Computed values

r2SCAN meta-GGA gives the B_i-H_i defect pair in Mo (Im-3m, No. 229) (108-site cell, pair separation 2.41 Å, 2 common host neighbours, B with 6 and H with 4 Mo neighbours) (remark: not checked against measurements) an E_bind (> 0 attractive, < 0 repulsive) of 0.047 eV.